Crystal & Case & Method & Remark & Result \\
\hline
an O vacancy near the interface of Al2O3 on As-terminated GaAs(001) & 1.8 Å into the amorphous Al2O3 from interface 1, the upper As-terminated (001) face of GaAs against Al2O3, at a site bonded to 3 Al & HSE06 & one site in one model; this method missed its lab check & a_iso (27Al, atom with the most spin, q = -1) 548.9 MHz \\
H interstitial near the amorphous Al₂O₃/amorphous Si₃N₄ interface & on the a-Al₂O₃ side, 0.5 Å from interface 2, bonds: 1 O at charge +1, 2 Al at charge -1 & HSE06 & one site in one model; the H stays a proton, with its electrons on the stack's own atoms; this method missed its lab check & a_iso (27Al, atom with the most spin, q = 0) 1000.0 MHz \\
near-interfacial V_O in an amorphous HfO₂/Al₂O₃ bilayer, both layers amorphous & layer: amorphous HfO₂, distance from interface 1: 0.9 Å, bonded atoms: 1 Al + 2 Hf & HSE06 & one site in one model; this method missed its lab check & a_iso (27Al, atom with the most spin, q = +1) 338.9 MHz \\